1. Si dangling bond (backed by two O and one Si) with Al in place of the Si near the interface of SiO2 on Si(001) (model 2), 0.9 Å from interface 1 on the amorphous SiO<sub>2</sub> side: HISS (remark: one site in one model; one charge is only metastable; the defect moves or rebonds away from this site; the carrier is trapped on other atoms nearby; the same calculation in HSE06 missed its lab check) defect level (-1/-2) above E<sub>V</sub> of silicon 1.77 eV
2. Sn on Si's site near the interface of Si4O5N2 on Si(001), 1.2 Å into the amorphous Si4O5N2 from interface 2, at a site bonded to 1 N + 3 O: r2SCAN (remark: one site in one model; a metastable level in HSE06; includes a wider rearrangement of the stack; the same calculation in HSE06 missed its lab check) defect level (-1/-2) above E<sub>V</sub> of silicon 0.49 eV
3. Si vacancy near the Al<sub>2</sub>O<sub>3</sub>/Si(001) interface, 0.2 Å into the Si from interface 1, the upper (001) face of Si against Al2O3, at a site bonded to 2 O + 2 Si: HSE06 (remark: one site in one model; one charge is only metastable; includes a wider rearrangement of the stack; the carrier is trapped on other atoms nearby; its rebonding leaves an atom further out short of a bond; this method missed its lab check) defect level (0/-2) above E<sub>V</sub> of silicon 1.60 eV, E<sub>c</sub> − E(0/-2), Si -0.47 eV, defect level (0/-2) above E<sub>V</sub> of a-Al<sub>2</sub>O<sub>3</sub> 3.79 eV, (0/-2) charge transition level below the CBM of amorphous Al<sub>2</sub>O<sub>3</sub> 1.65 eV
4. interstitial H near the interface of Si3N4 on Si(111), 0.8 Å into the amorphous Si3N4 from interface 2, bonded to 1 N at charge +1, bonded to 1 Si at charge -1: TASK (remark: one site in one model; the H stays a proton, with its electrons on the stack's own atoms; the same calculation in HSE06 missed its lab check) defect level (+1/0) above E<sub>V</sub> of silicon 0.32 eV, defect level (0/-1) above E<sub>V</sub> of silicon 0.42 eV
5. O interstitial near the Si<sub>2</sub>N<sub>2</sub>O–Si(001) interface, host a-Si<sub>2</sub>N<sub>2</sub>O, depth from interface 1: 4.4 Å, bonded neighbors: 2 Si at q = 0, 3 Si at q = -2: TASK (remark: one site in one model; one charge is only metastable; not converged with the cell's size; the same calculation in HSE06 missed its lab check) defect level (-1/-2) above E<sub>V</sub> of silicon -0.03 eV
6. O vacancy near the interface of ZrO<sub>2</sub>/SiO<sub>2</sub> on Si(001), 2.8 Å into amorphous ZrO<sub>2</sub> from interface 3 (the second SiO<sub>2</sub>/ZrO<sub>2</sub> interface), site bonded to 4 Zr: HISS (remark: one site in one model; a metastable level in HSE06; the same calculation in HSE06 missed its lab check) defect level (+1/0) above E<sub>V</sub> of silicon 0.54 eV
7. Si vacancy near the HfSiO<sub>4</sub>/Si(001) interface, 3.1 Å beneath the top (001) surface of Si in contact with HfSiO<sub>4</sub>, interface 1: TASK (remark: one site in one model; one charge is only metastable; includes a wider rearrangement of the stack; the defect moves or rebonds away from this site; the same calculation in HSE06 missed its lab check) defect level (0/-1) above E<sub>V</sub> of silicon 1.23 eV
8. an O vacancy near the interface of Hf0.5Zr0.5O2/SiO2 on Si(001), 0.6 Å into the amorphous SiO2 from interface 2, the first interface of SiO2 with Hf0.5Zr0.5O2, at a site bonded to 2 Si: TASK (remark: one site in one model; one charge is only metastable; the carrier is trapped on other atoms nearby; not converged with the cell's size; the same calculation in HSE06 missed its lab check) defect level (+1/0) above E<sub>V</sub> of silicon -1.40 eV